Simulation summary

| Formula | Symmetry | System | Method | Remark | Result |
|---|---|---|---|---|---|
| UReB4 | Cmmm, #65 | - | MS1 | - | density of states within about 0.4 eV of the Fermi level 0.694 states/eV per atom |
| TiSn2PtS8 | P2/m, #10 | - | DFT (LDA) | - | density of states within about 0.4 eV of the Fermi level 0.230 states/eV per atom |
| Ru2Rh3CoAl6 | I4/mmm, #139 | - | vdW-DF-cx | doubtful | density of states within about 0.4 eV of the Fermi level 0.297 states/eV per atom |
| ZrNi12 | C2/m, #12 | substitutional gold impurity at the nickel site (12-fold site), 1 of 24 replaced | DFT-PBEsol | doubtful: it relaxed to a cell whose proportions differ from the given one's by over 8% | density of states within about 0.4 eV of the Fermi level 1.509 states/eV per atom; spin polarisation near the Fermi level -38.96 %; net spin moment of the cell 8.391 μB; largest spin moment on one atom 0.475 μB |
| MnVB6 | Cm | - | DFT (LDA) | - | density of states within about 0.4 eV of the Fermi level 0.337 states/eV per atom; spin polarisation near the Fermi level 7.03 %; largest spin moment on one atom 0.783 μB |
| ordered BaIn3.5Al0.5 | P-4m2, #115 | neutral indium-on-aluminum antisite, cell size N_atoms = 40 | optB88-vdW | - | density of states within about 0.4 eV of the Fermi level 0.315 states/eV per atom |
| YNi3Si2 | P6_3/mmc, #194 | neutral silicon vacancy, cell size N_atoms = 36 | DFT-PBEsol | - | density of states within about 0.4 eV of the Fermi level 0.629 states/eV per atom |
| V2O3 | R-3, #148 | substitutional titanium impurity at the vanadium site (site 2 of 3), 6.25% Ti doping | DFT-r2SCAN | doubtful: it relaxed to a cell whose proportions differ from the given one's by over 8% | density of states within about 0.4 eV of the Fermi level 0.398 states/eV per atom; spin polarisation near the Fermi level 81.47 %; net spin moment of the cell 23 μB; largest spin moment on one atom 1.846 μB |
| CuZnRhO4 | Imma, #74 | - | DFT-r2SCAN | - | density of states within about 0.4 eV of the Fermi level 0.596 states/eV per atom |
| TiAgCuAl9 | P4mm | neutral Al vacancy (next to 8 Al, 2 Cu and 2 Ti), 24-atom cell | DFT-PBEsol | - | density of states within about 0.4 eV of the Fermi level 0.470 states/eV per atom |
| CaIrFeGe2 | I-4m2, #119 | substitutional ruthenium impurity at the iron site, 1 of 5 replaced | r2SCAN+rVV10 | - | density of states within about 0.4 eV of the Fermi level 0.509 states/eV per atom; spin polarisation near the Fermi level -12.54 %; net spin moment of the cell 9.951 μB; largest spin moment on one atom 2.717 μB |
| Mg5Si3 | I4/mcm | Pb substituting for Mg (5-fold site), 1 in 40 | DFT (LDA) | - | density of states within about 0.4 eV of the Fermi level 0.334 states/eV per atom |
| monoclinic TaTe2 | C2/m, #12 | substitutional lanthanum impurity at the tantalum site (site 2 of 2), 11.1% La doping | HSE06+D3(BJ) | doubtful: the cells may differ in a second way, such as a distortion that only some of them made, so their differences needn't come from the stated change | density of states within about 0.4 eV of the Fermi level 0.321 states/eV per atom |
| YPd9In2 | P4/mmm, #123 | neutral indium vacancy, cell size N_atoms = 24 | vdW-DF2 | - | density of states within about 0.4 eV of the Fermi level 0.815 states/eV per atom |
| ZrTi7Au2Ag2 | I4mm | - | DFT-PBEsol | - | density of states within about 0.4 eV of the Fermi level 0.764 states/eV per atom; energy of mixing from Zr4AuAg and Ti4AuAg in the P4/mmm structure 11.52 meV/atom |
| NbW3S3Se5 | Pm, #6 | - | DFT-HSE06 | - | density of states within about 0.4 eV of the Fermi level 0.178 states/eV per atom |
| La2Ni2Ga | Cmmm, #65 | neutral nickel vacancy, cell size N_atoms = 30 | SOGGA | - | density of states within about 0.4 eV of the Fermi level 0.811 states/eV per atom |
| NbSn4S8Se2 | P-3m1, #164 | substitutional lead impurity at the tin site (next to 3 S and 3 Se), 1 of 16 replaced | HSE06+D3(BJ) | - | density of states within about 0.4 eV of the Fermi level 0.142 states/eV per atom |
| AgMnTiS4 | Imma, #74 | neutral manganese self-interstitial, cell size N_atoms = 28 | DFT-r2SCAN | - | density of states within about 0.4 eV of the Fermi level 0.340 states/eV per atom; spin polarisation near the Fermi level -10.31 %; net spin moment of the cell 4.852 μB; largest spin moment on one atom 4.104 μB |
| Sr2FeRuO6 | Fm-3m, #225 | - | r2SCAN-L | - | density of states within about 0.4 eV of the Fermi level 0.330 states/eV per atom; spin polarisation near the Fermi level 39.03 %; largest spin moment on one atom 3.556 μB; energy of mixing from SrFeO3 and SrRuO3 in the Pm-3m structure -15.20 meV/atom |
| TaW4Mo | P2_1/m, #11 | - | MS-PBEl | - | density of states within about 0.4 eV of the Fermi level 0.418 states/eV per atom |
| Li3CdTi4Al4Ga4 | Fmm2, #42 | - | HISS | - | density of states within about 0.4 eV of the Fermi level 0.271 states/eV per atom; energy of mixing from CdTiAlGa and LiTiAlGa in the Pmm2 structure 15.22 meV/atom |
| WIr2Pd | P-6m2, #187 | +0.75% biaxial strain in the (0001) plane | DFT (LDA) | - | density of states within about 0.4 eV of the Fermi level 0.764 states/eV per atom |
| Cu2HgSiSe2Te2 | Fmm2, #42 | neutral silicon vacancy, cell size N_atoms = 32 | DFT-PBEsol | - | density of states within about 0.4 eV of the Fermi level 0.445 states/eV per atom |